Q: What does r2SCAN give for La6In2SnGe (F222)?
A: The average volume per atom is 31 Å³ per atom.